First-principles data

GaLu$_3$Se$_2$ [Immm] | r2SCAN meta-GGA | number of electrons in occupied 5d states per Lu atom: 2.1 | number of electrons in occupied 4f states per Lu atom: 14 | normalized first moment of the occupied Lu 4f projected density of states about E$_F$: -5.69 eV | number of electrons in occupied 4s states per Ga atom: 1.1 | normalized first moment of the occupied Ga 4s projected density of states about E$_F$: -6.37 eV | number of electrons in occupied 4p states per Ga atom: 2.6
CrCo2ZnN [P4/mmm] | r2SCAN meta-GGA | number of electrons in occupied 2p states per N atom: 4.2 | normalized first moment of the occupied N 2p projected density of states about E$_F$: -7.15 eV